We ran HSE06 hybrid DFT on CaSnSeS in I-4m2 and found that its energy relative to the composition-weighted average of CaSnS2 and CaSnSe2 in their P4/mmm forms is 9.332 meV per atom.